Relaxed structures from a DFT study of the aqueous cleavage of the Si-Si bond of SiH-Si at a corner of a ten-atom cage cut from silicon and capped with H, as on a (111) face (a cluster model of silicon) by acid hydrolysis with H3O⁺; 3 further explicit waters

They can include metastable forms and fragments. Learned potentials proposed many of the starting structures.

The reactants' complex (25 H, 4 O and 10 Si atoms, charge +1, singlet), relaxed in B3LYP-D4 in a continuum of water:
39
pbc="F F F"
Si -2.278 0.173 -0.112
Si -1.296 -1.695 0.917
Si 0.958 -1.398 1.501
Si 2.181 -0.667 -0.364
Si 1.28 1.227 -1.417
Si -0.976 0.853 -1.943
Si -1.029 -0.898 -3.509
Si -0.11 -2.839 -2.557
Si -1.356 -3.439 -0.658
Si 2.115 -2.416 -1.933
O 0.048 1.925 1.729
O -1.309 1.119 3.762
O -1.019 4.065 0.78
O 2.526 2.274 2.334
H -2.521 1.281 0.846
H -3.606 -0.253 -0.639
H -2.085 -2.087 2.121
H 1.121 -0.495 2.669
H 1.497 -2.731 1.897
H 3.597 -0.406 0.029
H 1.473 2.462 -0.615
H 2.015 1.417 -2.701
H -1.564 2.082 -2.552
H -0.253 -0.519 -4.723
H -2.433 -1.162 -3.931
H -0.148 -3.95 -3.553
H -2.764 -3.723 -1.054
H -0.792 -4.683 -0.062
H 2.911 -2.052 -3.139
H 2.715 -3.648 -1.348
H -0.353 2.787 1.357
H -0.484 1.621 2.546
H 1.026 2.076 1.983
H -2.224 0.936 3.491
H -0.967 0.263 4.069
H -1.457 3.881 -0.068
H -0.368 4.757 0.579
H 2.882 1.468 2.744
H 3.049 2.392 1.524

The products' complex (25 H, 4 O and 10 Si atoms, charge +1, singlet), relaxed in B3LYP-D4 in a continuum of water:
39
pbc="F F F"
Si 0.538 0.519 -2.017
Si 0.772 -1.681 -1.244
Si -1.103 -2.916 -1.934
Si -3.095 -1.984 -1.111
Si -3.249 0.27 -1.752
Si -1.367 1.49 -1.054
Si -1.269 1.565 1.297
Si 0.195 0.029 2.34
Si 1.028 -1.794 1.094
Si -3.136 -2.158 1.225
O 1.99 3.808 -0.105
O 3.275 1.922 1.084
O 4.295 0.14 -0.462
O 1.601 0.884 2.769
H 0.37 0.495 -3.497
H 1.755 1.317 -1.71
H 1.987 -2.297 -1.854
H -1.151 -2.928 -3.423
H -0.977 -4.325 -1.468
H -4.26 -2.739 -1.658
H -3.354 0.343 -3.236
H -4.483 0.873 -1.175
H -1.512 2.891 -1.548
H -0.778 2.917 1.696
H -2.644 1.406 1.846
H -0.42 -0.459 3.604
H 0.393 -3.043 1.597
H 2.485 -1.869 1.401
H -3.012 -3.568 1.674
H -4.37 -1.565 1.802
H 1.152 3.991 0.352
H 1.734 3.587 -1.015
H 2.756 2.641 0.569
H 3.637 1.211 0.441
H 2.63 1.482 1.732
H 4.116 -0.758 -0.138
H 3.935 0.156 -1.364
H -1.977 -1.407 1.776
H 1.517 1.555 3.468

The products' complex (25 H, 4 O and 10 Si atoms, charge +1, singlet), relaxed in B3LYP-D4 in a continuum of water:
39
pbc="F F F"
Si -0.742 1.715 0.105
Si -1.824 0.088 -1.198
Si -3.651 -0.741 0.021
Si -3.003 -1.656 2.086
Si -1.715 -0.114 3.306
Si 0.093 0.729 2.066
Si 1.641 -0.986 1.591
Si 1.711 -1.383 -0.726
Si -0.365 -1.669 -1.789
Si -1.875 -3.696 1.814
O 2.331 0.079 -1.389
O 3.474 1.973 -0.292
O 1.638 1.353 -3.382
O 2.523 3.669 -2.223
H -1.737 2.756 0.485
H 0.343 2.379 -0.662
H -2.325 0.716 -2.455
H -4.366 -1.772 -0.782
H -4.601 0.38 0.275
H -4.241 -1.943 2.87
H -1.211 -0.757 4.552
H -2.589 1.026 3.702
H 0.79 1.765 2.882
H 3.003 -0.559 2.013
H 1.3 -2.244 2.303
H 2.678 -2.454 -1.084
H -0.932 -2.993 -1.427
H -0.126 -1.645 -3.259
H -2.714 -4.647 1.038
H -1.58 -4.295 3.143
H -0.594 -3.504 1.092
H 1.983 0.559 -2.287
H 1.827 4.281 -1.932
H 3.178 2.698 -0.899
H 2.845 0.844 -0.839
H 1.888 2.262 -3.075
H 0.676 1.373 -3.515
H 3.11 2.193 0.581
H 3.157 4.219 -2.711

An intermediate (25 H, 4 O and 10 Si atoms, charge +1, singlet), relaxed in B3LYP-D4 in a continuum of water:
39
pbc="F F F"
Si 1.383 1.293 3.866
Si 2.595 -0.463 2.884
Si 1.234 -2.369 2.776
Si -0.624 -1.894 1.424
Si -1.829 -0.002 2.136
Si -0.444 1.863 2.505
Si 0.385 2.787 0.509
Si 1.631 1.122 -0.582
Si 3.323 0.144 0.735
Si 0.164 -1.511 -0.75
O 0.067 -0.55 -4.456
O -3.161 0.255 -2.05
O -2.479 -1.545 -4.073
O -0.721 1.548 -2.745
H 0.896 0.853 5.2
H 2.258 2.483 4.039
H 3.814 -0.765 3.686
H 0.75 -2.721 4.137
H 1.972 -3.523 2.199
H -1.526 -3.069 1.272
H -2.486 -0.367 3.42
H -2.878 0.312 1.129
H -1.262 2.917 3.17
H -0.673 3.315 -0.383
H 1.378 3.85 0.821
H 2 1.263 -2.006
H 4.315 1.25 0.822
H 3.914 -0.995 -0.011
H -0.8 -1.52 -1.865
H 1.488 -2.046 -1.13
H 0.403 0.075 -0.709
H -0.823 -0.974 -4.387
H 0.16 -0.308 -5.389
H -3.209 -0.09 -1.144
H -3.99 0.743 -2.176
H -2.779 -0.974 -3.329
H -2.49 -2.446 -3.717
H -0.38 0.878 -3.376
H -1.577 1.178 -2.453
